Sc5NiRu4 (P4/mmm)
functional: r2SCAN meta-GGA
formation energy from the elements: -0.6 eV atom⁻¹

AlAg<sub>2</sub>TlF<sub>6</sub> (#148)
functional: HSE06 hybrid DFT
computed smallest direct gap: 4.22 eV
computed SOC-corrected band gap: 4.10 eV
computed minimum direct band gap with spin-orbit coupling: 4.10 eV

Ru<sub>6</sub>Sc<sub>5</sub>Sb (#71)
functional: r2SCAN meta-GGA
Sc 3d partial density of states at the Fermi level per eV per Sc atom: 0.25
Ru 4d partial density of states at the Fermi level per eV per Ru atom: 0.49
Sb 5s partial density of states at the Fermi level per eV per Sb atom: 0.030
Sb 5p partial density of states at the Fermi level per eV per Sb atom: 0.23

Pb2RbCsSb2 (P3m1)
functional: r2SCAN+rVV10
abs(C<sub>Q</sub>) for Rb: 5.89 MHz
highest pure quadrupole resonance frequency of rubidium: 2.94 MHz

C<sub>9</sub>H<sub>9</sub>F<sub>3</sub>N<sub>2</sub>O<sub>3</sub>S (#4)
functional: r2SCAN+rVV10 shifted to the HSE06 gap
principal refractive index at 589 nm (axis inclined 31° to c): 1.57
refractive index n<sub>b</sub> at 589 nm: 1.76
real part of the refractive index at 589 nm with the electric field 41° off the a axis: 1.80

Sn<sub>4</sub>Pd<sub>4</sub>Sr<sub>3</sub> (#12), 119Sn Mössbauer spectrum
functional: r2SCAN meta-GGA
mean IS (vs. CaSnO<sub>3</sub> or SnO<sub>2</sub>): 1.87 mm/s

Sc<sub>8</sub>P<sub>4</sub>Se<sub>3</sub> (#12)
functional: r2SCAN meta-GGA
d<sub>NN</sub>(Sc–P): 2.58 Å
d<sub>NN</sub>(Sc–Se): 2.67 Å

Tl4GeS4 (Cc)
functional: r2SCAN+rVV10
electron density-of-states effective mass: 1.2 m0
effective density of states at the conduction band edge at 300 K: 3.5e+19 per cm³
energy separation between the two lowest conduction bands: 0.04 eV
effective mass of a hole (m*<sub>h</sub>): 2.3 m0
density-of-states mass m<sub>d</sub>* for holes: 5.1 m0
effective density of states at the valence band edge at 300 K: 2.9e+20 per cm³